| formula | symmetry | case | theory | remark | result |
|---|---|---|---|---|---|
| Pd2Si | P-62m | interstitial Si, Si-Si dumbbell on Si's site, oriented about ⟨001⟩ | PBEsol + dilute-defect thermodynamics | not checked against measurements; the crystal distorts easily, so it may depend on the cell; may depend on the cell's size | apparent defect formation energy at 300 °C, stoichiometric composition 0.80 eV; E_f^eff (300 °C, 0.2 at.% excess Pd) 1.98 eV; E_f^eff (300 °C, 0.2 at.% excess Si) 0.00 eV |
| cubic AlPt | No. 198 | Va(Al) center | RPBE + dilute-defect thermodynamics | the same calculation in r2SCAN missed its lab check on diffusion in compounds | apparent defect formation energy at 300 °C, stoichiometric composition 1.47 eV; E_f^eff (300 °C, 0.2 at.% excess Al) 2.55 eV; E_f^eff (300 °C, 0.2 at.% excess Pt) 0.77 eV |
| cubic ScAl₃ | No. 221 | Al(Sc) center | RPBE + dilute-defect thermodynamics | not checked against measurements | apparent defect formation energy at 300 °C, stoichiometric composition 1.54 eV; E_f^eff (300 °C, 0.2 at.% excess Al) 0.07 eV; E_f^eff (300 °C, 0.2 at.% excess Sc) 3.06 eV |
| cubic LaAl₂ | No. 227 | Alᵢ center, most stable open-site configuration found, dumbbells excluded | RPBE + dilute-defect thermodynamics | not checked against measurements | apparent defect formation energy at 300 °C, stoichiometric composition 2.84 eV; E_f^eff (300 °C, 0.2 at.% excess Al) 2.32 eV; E_f^eff (300 °C, 0.2 at.% excess La) 3.42 eV |
| Zr3Al | Pm-3m | Al on Zr's site | RPBE + dilute-defect thermodynamics | not checked against measurements | apparent defect formation energy at 300 °C, stoichiometric composition 0.79 eV; E_f^eff (300 °C, 0.2 at.% excess Al) 0.00 eV; E_f^eff (300 °C, 0.2 at.% excess Zr) 1.58 eV |
| rhombohedral CaSi₂ | No. 166 | Va(Si) center, site symmetry 3m, multiplicity 6, most stable structure found | r²SCAN + dilute-defect thermodynamics | this method missed its lab check on diffusion in compounds | apparent defect formation energy at 300 °C, stoichiometric composition 0.99 eV; E_f^eff (300 °C, 0.2 at.% excess Ca) 0.00 eV; E_f^eff (300 °C, 0.2 at.% excess Si) 1.48 eV |
| monoclinic AlCu | No. 12 | Va(Al) center, mult. 4, site sym. m, lowest such form obtained, beta = 125° | r²SCAN + dilute-defect thermodynamics | this method missed its lab check on diffusion in compounds | apparent defect formation energy at 300 °C, stoichiometric composition 1.41 eV; E_f^eff (300 °C, 0.2 at.% excess Al) 1.67 eV; E_f^eff (300 °C, 0.2 at.% excess Cu) 1.19 eV |
| W5Si3 | I4/mcm | interstitial Si, in an open site, not as a dumbbell, lowest such form found | r²SCAN + dilute-defect thermodynamics | not checked against measurements | apparent defect formation energy at 300 °C, stoichiometric composition 5.44 eV; E_f^eff (300 °C, 0.2 at.% excess Si) 4.60 eV; E_f^eff (300 °C, 0.2 at.% excess W) 5.75 eV |
| Pd2Al3 | P-3m1 | Al on Pd's site | r²SCAN + dilute-defect thermodynamics | not checked against measurements | apparent defect formation energy at 300 °C, stoichiometric composition 0.57 eV; E_f^eff (300 °C, 0.2 at.% excess Al) -0.01 eV; E_f^eff (300 °C, 0.2 at.% excess Pd) 1.57 eV |
| LaSi2 | I41/amd | Si on La's site | r²SCAN + dilute-defect thermodynamics | not checked against measurements | apparent defect formation energy at 300 °C, stoichiometric composition 1.50 eV; E_f^eff (300 °C, 0.2 at.% excess La) 3.76 eV; E_f^eff (300 °C, 0.2 at.% excess Si) 0.36 eV |
| orthorhombic RhSi | No. 62 | Si(Rh) center | r²SCAN + dilute-defect thermodynamics | not checked against measurements | apparent defect formation energy at 300 °C, stoichiometric composition 2.98 eV; E_f^eff (300 °C, 0.2 at.% excess Rh) 6.21 eV; E_f^eff (300 °C, 0.2 at.% excess Si) 0.00 eV |
| cubic NiSi₂ | No. 225 | Siᵢ center, most stable open-site configuration found, dumbbells excluded | RPBE + dilute-defect thermodynamics | not checked against measurements; which defect holds an off-stoichiometry is unsure | apparent defect formation energy at 300 °C, stoichiometric composition 3.34 eV; E_f^eff (300 °C, 0.2 at.% excess Ni) 3.66 eV; E_f^eff (300 °C, 0.2 at.% excess Si) 2.99 eV |
| Al2Lu | Fd-3m | interstitial Al, in an open site, not as a dumbbell, lowest such form found | PBEsol + dilute-defect thermodynamics | not checked against measurements | apparent defect formation energy at 300 °C, stoichiometric composition 3.83 eV; E_f^eff (300 °C, 0.2 at.% excess Al) 3.33 eV; E_f^eff (300 °C, 0.2 at.% excess Lu) 4.33 eV |
| orthorhombic AlZr | No. 63 | Al(Zr) center | PBEsol + dilute-defect thermodynamics | not checked against measurements | apparent defect formation energy at 300 °C, stoichiometric composition 1.16 eV; E_f^eff (300 °C, 0.2 at.% excess Al) 0.00 eV; E_f^eff (300 °C, 0.2 at.% excess Zr) 2.31 eV |
| tetragonal Al₃Ru₂ | No. 139 | Va(Al) center, 2-fold Wyckoff position with site symmetry 4/mmm | PBEsol + dilute-defect thermodynamics | the same calculation in r2SCAN missed its lab check on diffusion in compounds; uses lower magnetic states in which it wasn't relaxed | apparent defect formation energy at 300 °C, stoichiometric composition 3.66 eV; E_f^eff (300 °C, 0.2 at.% excess Al) 4.39 eV; E_f^eff (300 °C, 0.2 at.% excess Ru) 2.92 eV |
| orthorhombic Ni₂Si | No. 62 | Ni(Si) center | r²SCAN + dilute-defect thermodynamics | not checked against measurements | apparent defect formation energy at 300 °C, stoichiometric composition 0.87 eV; E_f^eff (300 °C, 0.2 at.% excess Ni) 0.00 eV; E_f^eff (300 °C, 0.2 at.% excess Si) 3.47 eV |
| cubic RuSi | No. 221 | Ru(Si) center | PBEsol + dilute-defect thermodynamics | not checked against measurements | apparent defect formation energy at 300 °C, stoichiometric composition 4.19 eV; E_f^eff (300 °C, 0.2 at.% excess Ru) 2.51 eV; E_f^eff (300 °C, 0.2 at.% excess Si) 5.88 eV |
| orthorhombic ReAl₆ | No. 63 | Reᵢ center, mixed Re-Al split interstitial at Al site, most stable configuration found | RPBE + dilute-defect thermodynamics | not checked against measurements | apparent defect formation energy at 300 °C, stoichiometric composition 2.79 eV; E_f^eff (300 °C, 0.2 at.% excess Al) 3.79 eV; E_f^eff (300 °C, 0.2 at.% excess Re) 1.22 eV |
| orthorhombic TiSi | No. 62 | Ti(Si) center | r²SCAN + dilute-defect thermodynamics | not checked against measurements; uses lower magnetic states in which it wasn't relaxed | apparent defect formation energy at 300 °C, stoichiometric composition 3.37 eV; E_f^eff (300 °C, 0.2 at.% excess Si) 7.07 eV; E_f^eff (300 °C, 0.2 at.% excess Ti) 0.00 eV |
| tetragonal ZrAl₃ | No. 139 | zirconium antisite on the aluminum site paired with aluminum interstitial, most stable of the geometries considered, tetragonal D0_23 (tI16) lattice | PBEsol + dilute-defect thermodynamics | not checked against measurements | apparent defect formation energy at 300 °C, stoichiometric composition 3.75 eV; E_f^eff (300 °C, 0.2 at.% excess Al) 5.17 eV; E_f^eff (300 °C, 0.2 at.% excess Zr) 2.56 eV |
| cubic CaAl₂ | No. 227 | Caᵢ center, most stable open-site configuration found, dumbbells excluded | r²SCAN + dilute-defect thermodynamics | not checked against measurements | apparent defect formation energy at 300 °C, stoichiometric composition 5.18 eV; E_f^eff (300 °C, 0.2 at.% excess Al) 6.08 eV; E_f^eff (300 °C, 0.2 at.% excess Ca) 3.85 eV |
| orthorhombic Ru₂Si | No. 62 | Va(Si) center | r²SCAN + dilute-defect thermodynamics | this method missed its lab check on diffusion in compounds | apparent defect formation energy at 300 °C, stoichiometric composition 2.81 eV; E_f^eff (300 °C, 0.2 at.% excess Ru) 2.10 eV; E_f^eff (300 °C, 0.2 at.% excess Si) 3.52 eV |
| Al3Ta | I4/mmm | Al vacancy, site of multiplicity 4 and symmetry -4m2, D022 structure | r²SCAN + dilute-defect thermodynamics | this method missed its lab check on diffusion in compounds | apparent defect formation energy at 300 °C, stoichiometric composition 2.20 eV; E_f^eff (300 °C, 0.2 at.% excess Al) 2.67 eV; E_f^eff (300 °C, 0.2 at.% excess Ta) 1.84 eV |
| cubic CoSi₂ | No. 225 | Co(Si) center | RPBE + dilute-defect thermodynamics | not checked against measurements | apparent defect formation energy at 300 °C, stoichiometric composition 2.23 eV; E_f^eff (300 °C, 0.2 at.% excess Co) 1.31 eV; E_f^eff (300 °C, 0.2 at.% excess Si) 2.78 eV |
| tetragonal HfAl₃ | No. 139 | Hf(Al) center, multiplicity 2, point symmetry D_4h, Strukturbericht D0_22 | RPBE + dilute-defect thermodynamics | not checked against measurements | apparent defect formation energy at 300 °C, stoichiometric composition 0.98 eV; E_f^eff (300 °C, 0.2 at.% excess Al) 2.93 eV; E_f^eff (300 °C, 0.2 at.% excess Hf) 0.00 eV |
| hexagonal Al₃Zr₄ | No. 191 | aluminum antisite on the zirconium site paired with zirconium interstitial, lowest-energy structure identified | r²SCAN + dilute-defect thermodynamics | not checked against measurements; uses lower magnetic states in which it wasn't relaxed | apparent defect formation energy at 300 °C, stoichiometric composition 4.46 eV; E_f^eff (300 °C, 0.2 at.% excess Al) 3.55 eV; E_f^eff (300 °C, 0.2 at.% excess Zr) 5.37 eV |
| AuAl | P21/m | interstitial Al, Al-Al dumbbell on Al's site, oriented about ⟨010⟩, cell with β = 92° | RPBE + dilute-defect thermodynamics | not checked against measurements | apparent defect formation energy at 300 °C, stoichiometric composition 1.78 eV; E_f^eff (300 °C, 0.2 at.% excess Al) 1.43 eV; E_f^eff (300 °C, 0.2 at.% excess Au) 2.34 eV |
| tetragonal Al₃Os₂ | No. 139 | Al(Os) center | r²SCAN + dilute-defect thermodynamics | not checked against measurements; uses lower magnetic states in which it wasn't relaxed | apparent defect formation energy at 300 °C, stoichiometric composition 1.33 eV; E_f^eff (300 °C, 0.2 at.% excess Al) 0.00 eV; E_f^eff (300 °C, 0.2 at.% excess Os) 2.67 eV |
| orthorhombic YSi | No. 63 | Va(Y) center | r²SCAN + dilute-defect thermodynamics | this method missed its lab check on diffusion in compounds; uses lower magnetic states in which it wasn't relaxed | apparent defect formation energy at 300 °C, stoichiometric composition 2.08 eV; E_f^eff (300 °C, 0.2 at.% excess Si) 0.71 eV; E_f^eff (300 °C, 0.2 at.% excess Y) 4.16 eV |
| cubic AlRh | No. 221 | Va(Al) center | r²SCAN + dilute-defect thermodynamics | this method missed its lab check on diffusion in compounds | apparent defect formation energy at 300 °C, stoichiometric composition 0.84 eV; E_f^eff (300 °C, 0.2 at.% excess Al) 1.69 eV; E_f^eff (300 °C, 0.2 at.% excess Rh) 0.00 eV |
| orthorhombic TiAl₂ | No. 65 | Alᵢ center, Al-Al split interstitial at Al site, oriented near ⟨001⟩, cell with a < b | RPBE + dilute-defect thermodynamics | not checked against measurements | apparent defect formation energy at 300 °C, stoichiometric composition 3.65 eV; E_f^eff (300 °C, 0.2 at.% excess Al) 3.30 eV; E_f^eff (300 °C, 0.2 at.% excess Ti) 4.01 eV |
| cubic Al₂Au | No. 225 | Va(Au) center | RPBE + dilute-defect thermodynamics | the same calculation in r2SCAN missed its lab check on diffusion in compounds | apparent defect formation energy at 300 °C, stoichiometric composition 1.83 eV; E_f^eff (300 °C, 0.2 at.% excess Al) 1.05 eV; E_f^eff (300 °C, 0.2 at.% excess Au) 2.61 eV |